{"formula": "a Si vacancy with added 3 H near the interface of SiO2 on the polar faces of 4H-SiC", "case": "0.7 Å into the 4H-SiC from interface 1, the Si face, (0001), of 4H-SiC against SiO2", "xc": "HSE06", "remark": "one site in one model", "integrated spin density in charge state -1 [μ_B]": 0.00}